{"compound": "alpha-quartz silica", "system": "complex formed by substitutional N on the O site and substitutional Sn on the Si site, C1 geometry, q = 0", "method": "PBEsol at r²SCAN's lattice", "N-Si bond distance at the defect site [Å]": 1.724}